Relaxed structures from a DFT study of interstitial O near the interface of SiO2 on the polar faces of 4H-SiC

They can include metastable forms and reference structures, such as a clean host or a free molecule. Learned potentials proposed many of the starting structures, and made any amorphous part.

A periodic cell (C91H8O64Si120), relaxed in HSE06:
283
Lattice="11.0972 0 0 -0.4268 11.089 0 -0.8096 0.6209 25.9901" pbc="T T T"
C 4.045 4.634 0.513
C 3.153 7.625 0.636
C 7.95 1.048 0.743
C 4.922 1.634 0.658
C 0.955 5.301 0.733
C 6.141 6.863 0.712
C 8.258 9.033 0.711
C 10.837 0.114 0.78
C 1.873 2.382 0.772
C 10 3.053 0.804
C 7.019 3.892 0.789
C 9.171 6.069 0.815
C 0.168 8.29 0.816
C 5.292 9.818 0.791
C 2.304 10.562 0.772
Si 3.614 2.898 1.243
Si 2.738 5.852 1.181
Si 5.722 5.13 1.302
Si 4.861 8.086 1.34
Si 7.02 10.328 1.282
Si 1.446 0.663 1.392
Si 6.583 2.177 1.361
Si 0.593 3.58 1.397
Si 8.723 4.321 1.401
Si -0.24 6.585 1.446
Si 7.839 7.322 1.357
Si 1.881 8.819 1.353
Si 9.967 9.5 1.387
Si 4.021 11.044 1.371
Si 9.62 1.366 1.51
C 2.737 5.843 3.132
C 6.581 2.153 3.245
C 3.608 2.899 3.169
C 5.714 5.112 3.202
C 7.862 7.319 3.239
C 4.864 8.072 3.223
C 1.892 8.805 3.239
C 7.021 10.314 3.199
C 4.022 11.037 3.248
C 1.455 0.669 3.269
C 9.589 1.389 3.342
C 0.606 3.61 3.273
C 8.722 4.358 3.272
C -0.235 6.572 3.298
C 9.985 9.522 3.267
Si 5.296 3.388 3.849
Si 2.328 4.126 3.828
Si 4.435 6.341 3.828
Si 6.579 8.572 3.839
Si 6.158 0.431 3.866
Si 3.172 1.18 3.861
Si 0.197 1.896 3.927
Si 8.285 2.634 3.897
Si 10.431 4.844 3.899
Si 7.424 5.595 3.86
Si 1.484 7.072 3.856
Si 9.568 7.804 3.893
Si 3.594 9.308 3.868
Si 0.606 10.027 3.883
Si 8.712 10.752 3.904
C 5.299 3.382 5.748
C 2.329 4.126 5.738
C 4.442 6.343 5.731
C 6.579 8.565 5.737
C 6.157 0.42 5.757
C 3.172 1.175 5.76
C 0.188 1.898 5.799
C 8.283 2.633 5.775
C 10.429 4.849 5.776
C 7.429 5.596 5.75
C 1.48 7.073 5.751
C 9.572 7.807 5.773
C 3.596 9.305 5.759
C 0.61 10.031 5.774
C 8.711 10.757 5.782
Si 1.471 0.67 6.402
Si 9.566 1.399 6.389
Si 6.572 2.141 6.382
Si 3.599 2.894 6.388
Si 0.626 3.629 6.386
Si 8.714 4.362 6.378
Si 5.718 5.111 6.365
Si 2.751 5.844 6.384
Si -0.231 6.578 6.375
Si 7.853 7.326 6.366
Si 4.873 8.067 6.369
Si 1.896 8.799 6.386
Si 9.998 9.533 6.394
Si 7.002 10.278 6.393
Si 4.025 11.027 6.388
C 5.718 5.112 8.249
C 7.853 7.331 8.243
C 1.47 0.675 8.288
C 9.565 1.398 8.261
C 6.568 2.133 8.265
C 3.6 2.889 8.286
C 0.628 3.63 8.264
C 8.718 4.358 8.254
C 2.749 5.843 8.28
C -0.228 6.581 8.252
C 4.875 8.066 8.262
C 1.897 8.8 8.273
C 10 9.539 8.272
C 7.001 10.281 8.28
C 4.023 11.023 8.282
Si 9.148 6.104 8.84
Si 7.861 0.919 8.909
Si 4.867 1.654 8.936
Si 1.896 2.406 8.925
Si 10.021 3.115 8.865
Si 6.987 3.863 8.852
Si 4.025 4.611 8.92
Si 1.043 5.347 8.91
Si 6.151 6.833 8.887
Si 3.177 7.568 8.912
Si 0.187 8.305 8.889
Si 8.286 9.05 8.892
Si 5.296 9.786 8.916
Si 2.32 10.526 8.909
Si -0.673 11.269 8.896
C 10.031 3.102 10.733
C 6.98 3.85 10.71
C 9.146 6.102 10.697
C 7.864 0.92 10.812
C 1.893 2.418 10.831
C 4.032 4.613 10.826
C 1.043 5.345 10.814
C 6.153 6.834 10.78
C 3.18 7.57 10.815
C 0.185 8.303 10.77
C 8.287 9.052 10.779
C 5.294 9.785 10.818
C 2.315 10.528 10.795
C -0.673 11.274 10.779
C 4.861 1.65 10.859
Si 8.715 4.345 11.19
Si 1.461 0.68 11.399
Si 9.579 1.409 11.431
Si 6.583 2.154 11.437
Si 5.765 5.1 11.398
Si 2.754 5.846 11.45
Si -0.262 6.574 11.373
Si 7.871 7.311 11.37
Si 1.886 8.804 11.408
Si 10.006 9.546 11.375
Si 7.006 10.279 11.426
Si 3.589 2.905 11.499
Si 0.589 3.629 11.464
Si 4.887 8.062 11.458
Si 4.006 10.998 11.474
C 8.715 4.306 12.944
C 7.896 7.302 13.246
C 10.013 9.56 13.241
C 1.462 0.689 13.253
C 5.816 5.098 13.28
C -0.282 6.568 13.25
C 1.868 8.805 13.281
C 7.003 10.278 13.313
C 9.577 1.408 13.382
C 6.594 2.149 13.358
C 0.547 3.643 13.422
C 2.771 5.863 13.352
C 4.904 8.057 13.398
C 3.998 10.976 13.396
C 3.579 2.927 13.458
Si 8.33 2.742 13.83
Si 7.628 5.521 13.824
Si 9.592 7.831 13.816
Si 10.227 4.88 13.861
Si 4.538 6.303 13.921
Si 1.414 7.085 13.877
Si 6.649 8.533 13.941
Si 0.608 10.055 13.87
Si 8.719 10.752 13.904
Si 6.143 0.415 13.956
Si 3.146 1.152 13.956
Si 0.201 1.878 13.983
Si 5.351 3.419 13.957
Si 2.24 4.199 14.041
Si 3.54 9.216 14.028
O 8.571 3.412 15.348
C 8.842 4.84 15.284
H 1.234 7.141 15.323
O 9.529 7.939 15.447
O 4.767 6.166 15.549
O 0.653 10.214 15.514
O 8.724 10.499 15.535
O 6.042 0.44 15.572
O 2.926 1.031 15.582
O 0.401 1.651 15.636
O 5.507 3.638 15.585
O 6.98 8.551 15.569
O 3.309 8.931 15.645
O 1.981 4.481 15.654
Si 8.474 8.992 16.106
Si 1.502 0.545 16.208
H 8.918 5.221 16.296
Si 5.169 4.919 16.514
H 10.319 1.791 17.035
Si 6.164 0.731 17.144
Si 2.38 5.133 17.091
O 2.405 6.747 17.076
Si 3.047 8.239 17.105
O 7.371 1.755 17.375
O 3.861 4.572 17.396
O 4.816 1.433 17.728
O 6.245 5.288 17.652
O 8.729 8.925 17.672
O 4.495 8.162 17.802
O 6.007 10.381 17.846
O 1.196 11.491 17.808
O 9.968 1.551 17.901
O 2.053 9.097 18.05
O 1.489 4.588 18.324
Si 8.568 2.161 18.369
O 8.679 3.78 18.511
Si 5.537 9.052 18.639
O 8.916 6.473 18.714
Si 8.361 7.982 18.928
Si 1.454 10.32 18.926
O 6.752 8.067 19.037
Si 4.518 2.204 19.125
Si 5.845 5.025 19.241
O 2.962 2.602 19.279
O 5.456 3.469 19.381
Si 8.658 5.064 19.491
Si 1.86 3.71 19.649
O 0.048 10.02 19.65
H 4.789 5.912 19.721
O 8.179 1.464 19.781
O 4.833 9.541 19.993
O 7.181 5.22 20.134
O 2.49 10.659 20.147
O 0.502 3.014 20.184
O 9.024 8.6 20.249
O 4.943 1.155 20.268
O 9.749 4.848 20.655
Si 4.037 10.762 20.662
Si 10.071 9.688 20.809
O 2.416 4.654 20.873
Si 8.664 1.164 21.28
Si -0.537 3.599 21.293
O 9.234 10.973 21.317
O 9.531 2.455 21.749
O 1.043 6.695 21.764
O -0.257 9.005 22.062
O 7.335 0.936 22.202
Si 1.64 5.242 22.175
O 4.5 10.687 22.214
O 0.396 4.218 22.485
Si 0.183 7.633 22.762
Si 5.61 11.53 23.059
O 9.963 6.79 23.224
O 2.521 5.491 23.51
O 5.211 1.569 23.841
O 1.134 7.924 24.045
O 8.82 4.463 24.13
O 4.109 3.701 24.244
O 9.746 2.035 24.344
O 5.06 5.997 24.325
O 3.92 8.188 24.286
O 6.661 8.249 24.304
O 6.151 10.652 24.292
O 2.615 1.585 24.384
O 2.367 10.12 24.352
O 8.696 10.382 24.36
O -0.014 11.252 24.354
Si 9.58 5.878 24.493
Si 3.665 5.174 24.616
Si 4.07 2.204 24.762
Si 5.302 7.518 24.836
Si 2.425 8.565 24.777
Si 7.298 9.678 24.847
Si 1.486 11.326 24.921
Si 9.619 11.632 24.909
Si 8.784 3.124 25.071
O -0.11 5.67 25.313
O 7.433 2.146 25.358
O 8.543 6.764 25.374
H 0.981 3.012 25.669
H 6.24 4.5 25.686
H -0.661 8.866 25.712
H 4.453 10.45 25.689

A periodic cell (C91H8O64Si120, charge -1, net moment 1 μB), relaxed in HSE06:
283
Lattice="11.0972 0 0 -0.4268 11.089 0 -0.8096 0.6209 25.9901" pbc="T T T"
C 4.064 4.632 0.512
C 3.173 7.622 0.635
C 7.971 1.046 0.741
C 4.943 1.632 0.655
C 0.976 5.299 0.733
C 6.16 6.861 0.71
C 8.277 9.031 0.707
C 10.858 0.111 0.78
C 1.894 2.38 0.771
C 10.021 3.051 0.804
C 7.039 3.89 0.787
C 9.19 6.067 0.814
C 0.188 8.288 0.814
C 5.312 9.815 0.788
C 2.325 10.56 0.771
Si 3.635 2.896 1.243
Si 2.758 5.85 1.183
Si 5.742 5.127 1.302
Si 4.882 8.084 1.34
Si 7.04 10.326 1.282
Si 1.466 0.661 1.393
Si 6.604 2.175 1.361
Si 0.614 3.578 1.398
Si 8.744 4.319 1.402
Si -0.22 6.583 1.447
Si 7.859 7.321 1.356
Si 1.901 8.817 1.354
Si 9.986 9.498 1.386
Si 4.043 11.042 1.37
Si 9.64 1.364 1.51
C 2.758 5.84 3.131
C 6.602 2.151 3.243
C 3.629 2.897 3.167
C 5.735 5.109 3.2
C 7.883 7.317 3.235
C 4.885 8.069 3.22
C 1.913 8.802 3.237
C 7.042 10.311 3.196
C 4.044 11.034 3.245
C 1.477 0.667 3.266
C 9.61 1.387 3.34
C 0.627 3.607 3.271
C 8.743 4.356 3.27
C -0.214 6.568 3.296
C 10.006 9.518 3.264
Si 2.349 4.123 3.831
Si 4.456 6.338 3.831
Si 6.6 8.568 3.841
Si 6.179 0.429 3.868
Si 3.194 1.178 3.861
Si 0.218 1.894 3.929
Si 8.306 2.632 3.899
Si 5.317 3.386 3.851
Si 10.452 4.841 3.902
Si 7.444 5.593 3.862
Si 1.504 7.069 3.86
Si 9.588 7.8 3.894
Si 3.616 9.305 3.869
Si 0.627 10.024 3.883
Si 8.734 10.75 3.905
C 5.321 3.38 5.746
C 2.35 4.122 5.737
C 7.45 5.592 5.749
C 4.464 6.339 5.731
C 6.601 8.56 5.735
C 6.18 0.418 5.754
C 3.196 1.173 5.756
C 0.21 1.895 5.795
C 8.304 2.631 5.773
C 10.45 4.845 5.774
C 1.501 7.068 5.75
C 9.593 7.802 5.769
C 3.619 9.301 5.756
C 0.633 10.028 5.769
C 8.733 10.755 5.778
Si 1.495 0.668 6.401
Si 9.588 1.397 6.393
Si 6.594 2.14 6.388
Si 3.621 2.892 6.393
Si 0.646 3.625 6.391
Si 8.735 4.358 6.384
Si 5.74 5.106 6.373
Si 2.772 5.84 6.389
Si -0.211 6.573 6.381
Si 7.876 7.321 6.372
Si 4.895 8.064 6.373
Si 1.919 8.795 6.388
Si 10.02 9.528 6.392
Si 7.024 10.276 6.394
Si 4.048 11.025 6.39
C 7.877 7.324 8.245
C 1.496 0.673 8.278
C 9.588 1.397 8.258
C 6.59 2.133 8.265
C 3.622 2.887 8.285
C 0.648 3.626 8.263
C 8.738 4.354 8.253
C 5.742 5.106 8.253
C 2.772 5.838 8.279
C -0.209 6.575 8.253
C 4.897 8.061 8.259
C 1.92 8.795 8.267
C 10.023 9.533 8.259
C 7.022 10.277 8.272
C 4.046 11.02 8.277
Si 7.881 0.915 8.91
Si 4.89 1.651 8.942
Si 1.917 2.404 8.931
Si 10.039 3.117 8.877
Si 7.015 3.86 8.871
Si 4.05 4.607 8.929
Si 1.065 5.342 8.916
Si 9.168 6.093 8.859
Si 6.173 6.829 8.894
Si 3.199 7.564 8.915
Si 0.209 8.301 8.888
Si 8.309 9.048 8.89
Si 5.318 9.782 8.918
Si 2.344 10.522 8.909
Si -0.646 11.262 8.886
C 10.047 3.103 10.741
C 7.009 3.848 10.728
C 9.165 6.086 10.715
C -0.641 11.263 10.749
C 7.884 0.915 10.797
C 1.913 2.418 10.831
C 4.06 4.61 10.831
C 1.067 5.339 10.811
C 6.175 6.831 10.78
C 3.203 7.566 10.812
C 0.208 8.297 10.76
C 8.31 9.053 10.766
C 5.316 9.781 10.813
C 2.34 10.524 10.787
C 4.883 1.646 10.854
Si 8.737 4.33 11.265
Si 1.482 0.676 11.396
Si 9.609 1.392 11.412
Si 5.795 5.099 11.419
Si -0.237 6.568 11.38
Si 7.894 7.316 11.37
Si 1.906 8.801 11.406
Si 10.031 9.543 11.368
Si 7.029 10.28 11.424
Si 6.61 2.147 11.455
Si 3.612 2.9 11.506
Si 0.603 3.63 11.482
Si 2.777 5.84 11.454
Si 4.91 8.059 11.462
Si 4.029 10.995 11.476
C 8.723 4.272 13.032
C 1.484 0.686 13.241
C -0.251 6.561 13.238
C 7.91 7.322 13.224
C 10.037 9.548 13.224
C 9.622 1.366 13.288
C 5.847 5.104 13.3
C 1.89 8.802 13.275
C 7.02 10.283 13.306
C 6.616 2.139 13.35
C 0.559 3.648 13.432
C 2.793 5.858 13.351
C 4.924 8.056 13.399
C 4.018 10.971 13.393
C 3.604 2.925 13.457
Si 9.616 7.819 13.814
Si 3.162 1.147 13.95
Si 8.392 2.652 13.942
Si 10.218 4.888 13.927
Si 7.678 5.546 13.86
Si 4.559 6.299 13.924
Si 1.43 7.08 13.866
Si 6.676 8.541 13.93
Si 0.624 10.054 13.86
Si 8.75 10.759 13.874
Si 6.163 0.426 13.957
Si 0.197 1.875 13.967
Si 5.39 3.41 13.958
Si 2.254 4.191 14.037
Si 3.559 9.215 14.023
C 8.948 5.37 15.262
H 1.259 7.14 15.313
O 9.59 8.019 15.44
O 8.739 2.82 15.455
O 0.673 10.207 15.505
O 8.738 10.532 15.512
O 6.037 0.454 15.576
O 2.944 1.016 15.575
O 0.43 1.644 15.603
O 5.509 3.629 15.59
O 4.771 6.164 15.556
O 7.013 8.561 15.559
O 3.326 8.928 15.643
O 2.002 4.481 15.652
Si 8.502 9.031 16.089
Si 1.506 0.549 16.191
H 8.976 5.533 16.328
Si 5.176 4.911 16.512
H 10.018 1.807 16.818
Si 6.103 0.746 17.149
Si 2.389 5.133 17.085
O 2.406 6.747 17.079
Si 3.05 8.237 17.097
O 3.867 4.571 17.403
O 7.218 1.819 17.503
O 4.722 1.399 17.728
O 9.885 1.563 17.748
O 6.243 5.29 17.659
O 8.733 8.948 17.664
O 4.492 8.151 17.811
O 5.97 10.39 17.84
O 1.199 11.493 17.797
O 2.06 9.097 18.049
Si 8.538 2.189 18.328
O 1.495 4.598 18.324
O 8.682 3.8 18.532
Si 5.529 9.057 18.634
O 8.909 6.496 18.739
Si 8.362 8.011 18.919
Si 1.462 10.329 18.91
O 6.754 8.089 19.036
Si 4.49 2.2 19.119
Si 5.828 5.022 19.238
O 2.934 2.591 19.305
O 5.421 3.47 19.38
Si 8.64 5.081 19.499
Si 1.845 3.717 19.646
O 0.059 10.031 19.648
H 4.777 5.914 19.721
O 8.257 1.473 19.77
O 4.832 9.538 19.999
O 7.159 5.223 20.14
O 2.494 10.664 20.141
O 0.475 3.042 20.183
O 9.018 8.637 20.245
O 4.946 1.161 20.266
O 9.723 4.877 20.682
Si 4.041 10.767 20.654
Si 10.082 9.705 20.805
O 2.412 4.653 20.876
Si 8.691 1.18 21.272
Si -0.554 3.626 21.299
O 9.269 10.994 21.345
O 9.53 2.478 21.779
O 1.061 6.704 21.766
O -0.248 9.009 22.056
O 7.35 0.939 22.185
Si 1.645 5.246 22.175
O 4.507 10.696 22.21
O 0.392 4.237 22.491
Si 0.196 7.642 22.758
Si 5.628 11.533 23.043
O 9.979 6.797 23.227
O 2.531 5.489 23.512
O 5.235 1.57 23.84
O 1.147 7.932 24.044
O 8.839 4.463 24.132
O 4.125 3.7 24.241
O 5.075 5.995 24.322
O 3.936 8.184 24.284
O 6.678 8.248 24.303
O 6.171 10.652 24.276
O 2.636 1.583 24.383
O 9.774 2.036 24.351
O 2.39 10.119 24.353
O 8.716 10.381 24.361
O 0.007 11.248 24.355
Si 9.601 5.878 24.491
Si 3.679 5.173 24.613
Si 4.092 2.202 24.759
Si 5.319 7.515 24.835
Si 2.442 8.564 24.776
Si 7.314 9.68 24.842
Si 1.507 11.324 24.921
Si 9.64 11.629 24.909
Si 8.807 3.123 25.072
O -0.089 5.67 25.311
O 7.456 2.145 25.356
O 8.562 6.763 25.373
H 1.001 3.01 25.667
H 6.26 4.498 25.683
H -0.641 8.862 25.71
H 4.475 10.448 25.686

A periodic cell (C91H8O64Si120, charge -2), relaxed in HSE06:
283
Lattice="11.0972 0 0 -0.4268 11.089 0 -0.8096 0.6209 25.9901" pbc="T T T"
C 4.064 4.628 0.511
C 3.174 7.618 0.636
C 7.974 1.042 0.74
C 4.945 1.628 0.655
C 0.977 5.294 0.733
C 6.161 6.855 0.708
C 8.277 9.027 0.704
C 10.859 0.106 0.778
C 1.895 2.375 0.77
C 10.023 3.047 0.803
C 7.041 3.885 0.786
C 9.191 6.063 0.814
C 0.189 8.283 0.813
C 5.315 9.811 0.786
C 2.327 10.555 0.771
Si 3.636 2.891 1.246
Si 2.759 5.845 1.187
Si 5.743 5.122 1.304
Si 4.883 8.079 1.342
Si 7.042 10.321 1.285
Si 1.468 0.655 1.395
Si 6.607 2.17 1.363
Si 0.616 3.573 1.401
Si 8.745 4.314 1.404
Si -0.219 6.578 1.449
Si 7.86 7.316 1.357
Si 1.902 8.812 1.357
Si 9.987 9.493 1.387
Si 4.045 11.037 1.372
Si 9.642 1.359 1.512
C 2.76 5.834 3.131
C 6.605 2.144 3.242
C 3.631 2.891 3.166
C 5.737 5.103 3.198
C 7.885 7.31 3.233
C 4.888 8.063 3.219
C 1.915 8.795 3.236
C 7.044 10.305 3.196
C 4.046 11.028 3.244
C 1.479 0.66 3.265
C 9.612 1.381 3.339
C 0.629 3.601 3.271
C 8.745 4.349 3.269
C -0.212 6.562 3.295
C 10.007 9.512 3.262
Si 2.351 4.116 3.835
Si 4.459 6.332 3.835
Si 6.603 8.562 3.845
Si 6.182 0.422 3.872
Si 3.196 1.171 3.865
Si 0.221 1.887 3.932
Si 8.308 2.625 3.903
Si 5.32 3.379 3.854
Si 10.454 4.835 3.906
Si 7.447 5.586 3.865
Si 1.506 7.062 3.864
Si 9.59 7.793 3.897
Si 3.618 9.298 3.873
Si 0.629 10.017 3.887
Si 8.736 10.744 3.909
C 5.324 3.371 5.744
C 2.353 4.114 5.735
C 7.453 5.585 5.747
C 4.467 6.331 5.729
C 1.504 7.06 5.75
C 6.604 8.553 5.735
C 6.183 0.41 5.753
C 3.198 1.164 5.755
C 0.213 1.887 5.795
C 8.308 2.623 5.773
C 10.453 4.837 5.774
C 9.595 7.794 5.768
C 3.621 9.293 5.755
C 0.635 10.019 5.768
C 8.736 10.747 5.777
Si 1.496 0.658 6.408
Si 9.592 1.388 6.401
Si 6.597 2.132 6.394
Si 3.624 2.883 6.398
Si 0.649 3.616 6.396
Si 8.738 4.351 6.391
Si 5.744 5.098 6.378
Si 2.776 5.832 6.393
Si -0.209 6.565 6.389
Si 7.879 7.313 6.38
Si 4.898 8.055 6.378
Si 1.921 8.787 6.394
Si 10.023 9.52 6.397
Si 7.027 10.267 6.4
Si 4.05 11.016 6.396
C 7.881 7.315 8.246
C 1.498 0.66 8.279
C 9.593 1.386 8.261
C 6.594 2.124 8.265
C 3.625 2.876 8.283
C 0.652 3.614 8.26
C 8.742 4.345 8.253
C 5.747 5.096 8.251
C 2.777 5.829 8.275
C -0.205 6.566 8.254
C 4.901 8.052 8.258
C 1.923 8.785 8.266
C 10.026 9.523 8.256
C 7.026 10.268 8.272
C 4.05 11.01 8.276
Si 7.885 0.905 8.917
Si 4.894 1.641 8.947
Si 1.92 2.391 8.936
Si 10.043 3.108 8.885
Si 7.021 3.852 8.879
Si 4.054 4.596 8.932
Si 1.07 5.331 8.919
Si 9.171 6.083 8.872
Si 6.177 6.819 8.903
Si 3.203 7.554 8.921
Si 0.21 8.295 8.898
Si 8.316 9.04 8.902
Si 5.323 9.772 8.924
Si 2.347 10.511 8.915
Si -0.645 11.245 8.903
C 10.052 3.093 10.74
C 7.015 3.838 10.73
C 9.169 6.078 10.722
C 7.887 0.906 10.797
C 1.917 2.399 10.827
C 4.064 4.595 10.825
C 1.074 5.325 10.8
C 6.178 6.82 10.779
C 3.208 7.555 10.812
C 0.211 8.292 10.759
C 8.314 9.047 10.767
C 5.32 9.77 10.813
C 2.345 10.511 10.787
C -0.641 11.238 10.76
C 4.889 1.635 10.853
Si 8.743 4.32 11.286
Si 1.48 0.655 11.404
Si 9.617 1.38 11.417
Si 5.799 5.088 11.426
Si -0.227 6.567 11.383
Si 7.9 7.317 11.387
Si 1.905 8.789 11.414
Si 10.027 9.512 11.434
Si 7.035 10.269 11.432
Si 6.617 2.138 11.461
Si 3.615 2.886 11.506
Si 0.611 3.617 11.482
Si 2.78 5.827 11.452
Si 4.916 8.048 11.471
Si 4.033 10.983 11.479
C 8.729 4.259 13.052
C 1.487 0.654 13.244
C -0.199 6.529 13.203
C 7.871 7.318 13.213
C 9.628 1.357 13.281
C 5.843 5.084 13.298
C 2.807 5.842 13.343
C 1.893 8.791 13.277
C 10.015 9.479 13.276
C 7.021 10.281 13.307
C 6.62 2.13 13.35
C 0.577 3.618 13.416
C 4.926 8.05 13.406
C 4.023 10.96 13.393
C 3.607 2.905 13.451
Si 1.437 7.063 13.846
Si 3.159 1.128 13.945
Si 10.249 4.882 13.921
Si 7.688 5.555 13.873
Si 4.567 6.286 13.915
Si 6.691 8.539 13.931
Si 0.587 10.011 13.87
Si 8.768 10.738 13.872
Si 6.17 0.419 13.956
Si 0.207 1.854 13.952
Si 8.402 2.637 13.961
Si 5.39 3.397 13.951
Si 2.26 4.174 14.023
Si 3.555 9.205 14.019
Si 9.558 7.53 14.063
C 9.094 5.757 15.112
H 1.27 7.122 15.296
O 8.714 2.756 15.479
O 0.693 10.201 15.515
O 8.684 10.638 15.525
O 6.025 0.462 15.579
O 2.954 1.014 15.575
O 0.442 1.643 15.59
O 5.495 3.615 15.59
O 2.015 4.47 15.643
O 4.764 6.158 15.554
O 9.7 8.227 15.565
O 7.054 8.586 15.561
O 3.327 8.931 15.646
Si 8.51 9.14 16.122
Si 1.509 0.548 16.18
H 9.121 5.884 16.183
Si 5.173 4.904 16.502
H 9.899 1.828 16.745
Si 6.076 0.761 17.146
Si 2.388 5.132 17.07
O 2.398 6.747 17.082
Si 3.039 8.238 17.091
O 3.865 4.574 17.407
O 7.172 1.843 17.536
O 4.693 1.417 17.727
O 9.856 1.598 17.694
O 6.236 5.285 17.655
O 8.658 9.068 17.719
O 4.478 8.149 17.816
O 1.194 11.5 17.794
O 5.929 10.408 17.854
O 2.057 9.098 18.058
Si 8.524 2.222 18.303
O 1.489 4.602 18.313
O 8.672 3.832 18.521
Si 5.502 9.067 18.638
O 8.889 6.55 18.733
Si 8.331 8.063 18.928
Si 1.451 10.336 18.902
Si 4.475 2.215 19.118
O 6.724 8.106 19.067
Si 5.815 5.035 19.229
O 2.919 2.598 19.321
O 5.402 3.485 19.401
Si 8.627 5.122 19.473
Si 1.831 3.73 19.636
O 0.049 10.033 19.649
H 4.767 5.93 19.712
O 8.279 1.503 19.759
O 4.798 9.54 20.006
O 7.149 5.247 20.128
O 2.471 10.681 20.147
O 0.457 3.064 20.179
O 4.935 1.171 20.264
O 8.993 8.662 20.271
O 9.712 4.913 20.66
Si 4.021 10.78 20.651
Si 10.072 9.725 20.808
O 2.397 4.669 20.87
Si 8.692 1.208 21.261
Si -0.575 3.66 21.284
O 9.279 11.027 21.351
O 9.513 2.515 21.782
O 1.062 6.728 21.768
O -0.259 9.026 22.064
O 7.348 0.954 22.173
Si 1.635 5.262 22.168
O 4.497 10.714 22.208
O 0.372 4.267 22.482
Si 0.189 7.658 22.758
Si 5.629 11.542 23.032
O 9.977 6.803 23.23
O 2.525 5.493 23.509
O 5.244 1.577 23.845
O 1.14 7.939 24.049
O 8.842 4.462 24.134
O 4.113 3.698 24.238
O 9.779 2.033 24.35
O 5.071 5.991 24.32
O 3.933 8.178 24.284
O 6.673 8.246 24.302
O 6.176 10.651 24.259
O 2.64 1.577 24.383
O 2.394 10.117 24.356
O 8.717 10.378 24.36
O 0.01 11.244 24.356
Si 9.604 5.878 24.491
Si 3.672 5.172 24.61
Si 4.093 2.201 24.76
Si 5.317 7.51 24.835
Si 2.44 8.562 24.779
Si 7.312 9.68 24.838
Si 1.51 11.32 24.924
Si 9.642 11.626 24.909
Si 8.811 3.12 25.072
O -0.087 5.669 25.311
O 7.462 2.139 25.355
O 8.562 6.76 25.372
H 1.003 3.005 25.667
H 6.262 4.493 25.682
H -0.639 8.857 25.71
H 4.479 10.444 25.684
